Computed values

At the transition-state theory on ωB97M-V//r2SCAN+rVV10 level, the reaction Ru(EtCp)* + H2 → RuH* + EtCpH on methylated amorphous SiO2 (a model of SiOCH), with 2.8 Si-CH3 and 1.4 OH per nm², carrying the product of O-H* + Ru(EtCp)2 → O-Ru(EtCp)* + EtCpH (1.45 nm² cell, gas at 10 Pa) (remark: not checked against measurements; a lower path may exist; a spin crossing wasn't calculated; one patch of a glass that a learned potential made; the precursor's own reaction is doubtful; the slab may have a lower form) shows a Arrhenius activation energy of the reaction from the adsorbed state (250 °C) of 2.05 eV, a log10 of the rate constant of the reaction from the adsorbed state in s⁻¹ (250 °C) of -6.4, a log10 of the reverse rate constant in s⁻¹ (250 °C) of 12.5 and a log10 of the forward rate per site in s⁻¹, ignoring the reverse reaction (250 °C) of -12.7.
At the HSE06 level, Ge_Se in As₂Se₃ [No. 12] (on the 4i site with 3 As neighbours at a mean 2.64 Å) (remark: a further charge may be stable; a lower state may be missing; this method missed its lab check) shows a highest stable charge of 0.00 e and a lowest stable charge of -2 e.
According to r2SCAN+rVV10, the 8-formula-unit perovskite BaTiO₃ cell containing 1 Ti in place of Ba and 1 vacant Ba site (lowest arrangement found, stress-free) (remark: not checked against measurements) has an energy relative to 0.75 perovskite BaTiO3 + 0.375 rutile TiO2 of 410.5 meV per formula unit.
At the HSE06 on r2SCAN geometries level, an O atom (bonded to 3 In and 1 Zn; to 2 In and 1 Zn without the defect; 3.61 Å from the defect) at interstitial H (charge -1; as a hydroxyl; nearest metals In at 2.5 Å, Zn at 2.6 Å, In at 2.7 Å, In at 2.9 Å and In at 2.9 Å) in amorphous oxide of In and Zn in the atomic ratio 2:1 (remark: such values missed their lab check; a learned potential made the glass; it may ionize in a larger cell; metals trap two of the electrons, and in HSE06 such forms are almost never as stable as charge +1; includes a lasting rearrangement of the glass) shows a quadrupole coupling C_Q of ¹⁷O of -2.57 MHz.
According to r2SCAN-D4//ωB97X-D3(BJ), the gas-phase dissociative electron attachment e⁻ + MoMeCl3 → MoCl3 + CH3⁻ (remark: not checked against measurements) has a thermochemical threshold energy at 0 K of 2.43 eV.
According to HSE06-D3//r2SCAN+rVV10, octafluorocyclobutane adsorbed on amorphous Al2O3 with 7.2 OH per nm² (coverage 0.90 per nm², intact) (remark: not checked against measurements; one small patch, and a learned potential made the glass; the surface is metastable, as it has a lower form; a bond of the surface opens) has an adsorption energy (negative if bound) of -0.59 eV.
At the r2SCAN level, interfacial C in the Rh(111)/Si₃N₄(0001) coincidence interface (beta polymorph of Si₃N₄) (one solute atom per 1.56 nm², matched at 25:3 surface cells, rotated by 30°, Si3N4 strained by 2% and 2%) (remark: not checked against measurements; an idealized interface, with no sites tried inside the Si3N4) shows a segregation energy from an interstitial site in bulk Rh (negative if bound) (most stable site) of -0.89 eV.
According to r2SCAN, bismuth-doped SiGe (F-43m) with a dopant concentration of 7.3×10²⁰ atoms/cm³ (3.12% of the silicon replaced) (ordered alloy, periodic array of neutral dopants, at the undoped r2SCAN lattice, no spin-orbit coupling) (remark: not checked against measurements) has a Fermi level above the conduction band edge (undoped host with as many electrons in jellium) of 0.234 eV.
According to ωB97M-V//ωB97X-D3(BJ), the gas-phase abstraction Ir(MeCp)(chd) + CH3 → Ir(cyclo[C(CH2)CHCHCHCH])(chd) + CH4 (chd: 1,3-cyclohexadiene) has a Eckart tunneling factor at the highest transition state (100 °C) of 12, a Eckart tunneling factor at the highest transition state (200 °C) of 4.1, a Eckart tunneling factor at the highest transition state (300 °C) of 2.5 and a Eckart tunneling factor at the highest transition state (400 °C) of 1.9.
At the LAK on r2SCAN geometries level, an O atom (bonded to 3 Ga; 3.13 Å from the defect) at interstitial H (charge -1; as H on metal; nearest metals Zn at 1.7 Å, In at 1.9 Å, Zn at 2.3 Å, Zn at 2.9 Å and Ga at 3.1 Å) in amorphous multicomponent oxide with In, Ga and Zn cations in a mole ratio of 1:1:2 (remark: such values missed their lab check; a learned potential made the glass; usually not the lowest form at this charge; includes a lasting rearrangement of the glass) shows a quadrupole coupling C_Q of ¹⁷O of 5.17 MHz.
At the RPBE level, the Σ83 (119)[1-10] symmetric tilt grain boundary in fluorite CoSi2 (remark: not checked against measurements; may include another fault beside the boundary; a lower structure may exist) shows a grain boundary energy of 0.945 J/m².
At the r2SCAN level, In on Zn's site at the inversion domain boundary of the type IDB* on (10-10) in ZnO [P63mc] (charge +1) shows a Bader charge of In (on the site nearest the fault plane) of 1.85 e, a distance from In to its nearest atom (on the site nearest the fault plane) of 2.045 Å, a Bader charge of In (far from the fault) of 1.84 e and a distance from In to its nearest atom (far from the fault) of 2.055 Å.